MnAlB3O7 (Cmme) (double counting: following, bands: pbesol, kelvin: 600) was studied in PBEsol+DMFT at 600 K, paramagnetic, where its gap of the paramagnet by DMFT equals 6.4 eV, its paramagnet's largest lasting local moment along one axis by DMFT equals 4.92 μB and its largest instantaneous local moment along one axis by DMFT equals 4.93 μB.
Within r2SCAN+U, orthorhombic AgCr$_2$CuMn$_2$O$_8$ (Imm2) is found to have an energy of formation of -1.7 eV per atom.
Within hybrid DFT (HSE06), orthorhombic magnesium aluminate (Imma) (non-spin-polarized) is found to have an energy of formation of -3.1 eV per atom. Measurements on MgAl2O4 (spinel, Fd-3m) find a formation enthalpy of -552.8 kcal/mol (298 K).
monoclinic Br$_6$CCs$_7$N (Cm) was studied in DFT (r2SCAN), where its volume equals 37 Å³ per atom.
a cubic spinel zinc thioaluminate(100) slab was studied in DFT (r2SCAN), where its surface energy equals 0.7 J/m².
orthorhombic HfN$_4$Zn$_4$ (Cmcm) was studied in DFT (r2SCAN), where its net moment equals 0.0 μB per atom.
Within DFT (r2SCAN), monoclinic Ag$_2$O$_4$RuZn (P2$_1$/m) is found to have a calculated band gap of 0.1 eV.
tetragonal K$_3$Nb$_2$O$_9$Os (P4/mmm) was studied in DFT (r2SCAN), where its gain of the lowest order found, collinear or not, over the try's own equals 0.0 meV per magnetic atom, its gain of a non-collinear order with the crystal held equals 0.0 meV per magnetic atom, its gain of a non-collinear order over the lowest collinear one equals 0.0 meV per magnetic atom, its gain of a non-coplanar order over the lowest flat or collinear one equals 0.0 meV per magnetic atom, its lead of the lowest order, collinear or not, over parallel spins equals 223 meV per magnetic atom and its magnetisation with spins free to turn equals 0.00 T.
YRuSn2 (Pbam) (no spin) was studied in DFT (r2SCAN), where its density equals 8.28 g/cm³, its cohesive energy equals 4.78 eV/atom and its states at Fermi level equals 0.52 per eV per atom.
Within DFT (r2SCAN), hexagonal O$_3$SrV (P6$_3$/mmc) (remark: the magnetic order is undecided) is found to have a largest atomic moment of 1.14 μB, a magnetisation of 0.00 T and a size of the spin polarisation at Fermi level of 0.00 %.
Within DFT (r2SCAN), trigonal Sn$_2$VW (P$\bar{3}$m1) is found to have a density of 8.17 g/cm³, an energy above competing phases of 90 meV/atom, a cohesive energy of 4.77 eV/atom and a states at Fermi level of 0.43 per eV per atom.
Within DFT (r2SCAN), a hexagonal Co$_2$InTi(10$\bar{1}$1) slab (P6$_3$/mmc) is found to have a surface energy of 1.9 J/m².